Simulation summary

crystal; space group; system; method; result
L12 AgPt3; Pm-3m; rhenium on the silver site, site fraction 1/8; DFT-HSE06; energy of substitution -0.62 eV
calcium yttrium scandium telluride (Ca4Y3ScTe8); R-3m; -; DFT-PBEsol; density of states within about 0.4 eV of the Fermi energy 0.466 states/eV per atom